The (010) surface of Ti2NiAs [P21/m] (7.1 Å film) was studied in hybrid DFT (HSE06), where its near-Fermi-level density of states (DOS, window half-width ≈ 0.2 eV) equals 0.585 states/eV per atom.

Within r2SCAN+D3(BJ), a S_I center (site 2 of 5) in monoclinic NbI5 [#14] (1 in every 20 substituted) is found to have a ΔE_sub of 1.0 eV.

An As_Te center in monoclinic Fr2ZnTe2 [#15] (1 in every 12 substituted) was studied in DFT (LDA) (remark: doubtful: it includes the strain energy of another functional's geometry), where its ΔE_sub equals 2.0 eV.

monoclinic Mg2Ge2SbAs3 [#5] was studied in mBEEF, where its direction-averaged hole mass m_h (harmonic mean) equals 0.182 m₀.

Within r2SCAN+rVV10, the (110) surface of cubic Mn2FeSn [#216] (4.2 Å thick film) is found to have a surface energy of 1.2 J/m².

Within TPSS, an As_Te center (next to 3 Sb) in trigonal GeBi2Sb2Te7 [#164] (1 in every 21 substituted) (remark: doubtful: it includes the strain energy of another functional's geometry) is found to have a ΔE_sub of 0.6 eV.

tetragonal CrMn2Si [#123] was studied in DFT (r2SCAN), where its near-Fermi-level density of states (DOS, window half-width ≈ 0.2 eV) equals 0.513 states/eV per atom, its ⟨v_F⟩ equals 2.877 10⁵ m/s, its G_VRH equals 145.7 GPa, its Young's modulus (Voigt–Reuss–Hill average) equals 373.1 GPa, its elastic tensor component C11 equals 460.5 GPa and its elastic tensor component C12 equals 180.5 GPa.

RbMgBO3 [P213] was studied in DFT (PBEsol), where its photon energy at which the absorption coefficient reaches 10 μm⁻¹ equals 6.160 eV, its R(589 nm) equals 6.473 %, its optical constant n at 589 nm equals 1.683, its k (589 nm) equals 0.000, its optical constant n at 193 nm equals 2.025 and its k (193 nm) equals 0.195.

monoclinic Ta5Co [#12] was studied in N12, where its calculated band-gap energy equals 0.0 eV.

Within PBEsol+D3(BJ), the (11-20) surface of trigonal CsPbTlBr6 [#149] (11.3 Å thick film) is found to have a VBM depth below vacuum of 6.3 eV.

The (10-10) surface of trigonal FeCo5 [#164] (10.2 Å thick film) was studied in DFT (r2SCAN) (remark: doubtful: the cells may differ in a second way, such as a distortion that only some of them made, so their differences needn't come from the stated change), where its magnetic moment equals 2.0 Bohr magnetons per atom.

Within hybrid DFT (HSE06), Al substituting for Ta in wolframite-type ScTaO4 [P2/c] (1 in 4) is found to have a ΔE_sub of 5.8 eV.

A neutral Cu interstitial in AuCuSn2 [P1] (24-atom cell) was studied in DFT (PBEsol), where its near-Fermi-level density of states (DOS, window half-width ≈ 0.4 eV) equals 0.365 states/eV per atom.

Within r2SCAN+D3(BJ), a 2D form of trigonal AsSeCl [#156] (3L) is found to have an energy of cleavage of 0.4 J/m².

Within DFT (r2SCAN), the (001) surface of TaIr [Pmma] (4.8 Å film) is found to have a near-Fermi-level density of states (DOS, window half-width ≈ 0.4 eV) of 0.697 states/eV per atom.

Within hybrid DFT (HSE06), a V_Se^× center in monoclinic Cr5Te6Se2 [#12] (26-atom supercell) is found to have a net spin magnetic moment per cell of 30.23 Bohr magnetons and a maximum spin magnetic moment on a single atom of 3.544 Bohr magnetons.

The (010) surface of La2RhGa [P21/m] (7.8 Å film) was studied in DFT (r2SCAN), where its average nearest-neighbour interatomic distance equals 2.649 angstrom, its extent of the slab's atomic coordinates along the surface normal equals 5.922 angstrom and its minimum interatomic distance equals 2.522 angstrom.

A Mg_Mn center in tetragonal CrMnAs [#129] (1 in every 8 substituted) was studied in DFT (r2SCAN), where its near-Fermi-level density of states (DOS, window half-width ≈ 0.4 eV) equals 0.610 states/eV per atom, its electron spin polarization in an energy window around E_F equals 0.09 %, its net spin magnetic moment per cell equals 4.905 Bohr magnetons and its maximum spin magnetic moment on a single atom equals 3.574 Bohr magnetons.

monoclinic Ca2In2Bi3 [#12] was studied in optB88-vdW, where its near-Fermi-level density of states (DOS, window half-width ≈ 0.2 eV) equals 0.266 states/eV per atom.

P substituting for N (site 3 of 3) in Ti2HfCN2 [P-3m1] (1 in 16) was studied in HISS, where its near-Fermi-level density of states (DOS, window half-width ≈ 0.4 eV) equals 0.258 states/eV per atom.

Within hybrid DFT (HSE06), InAl2As2Sb [I-4m2] is found to have a V/N of 27 Å3/atom.

Within MACE-MPA-0 (machine-learned potential), cubic Ni3PtSi8 [#221] is found to have a polycrystalline shear wave velocity of 2.482 km s⁻¹ and a Debye characteristic temperature from elastic data of 344.6 K.

Within DFT (r2SCAN), the (001) surface of Ir2Co [I4/mmm] (10.9 Å film) is found to have a surface energy of 2.9 J/m².

The (100) surface of monoclinic MnFe5Ni6 [#12] (6.1 Å thick film) was studied in PET-OMat-S (machine-learned potential), where its surface energy equals 2.1 J/m².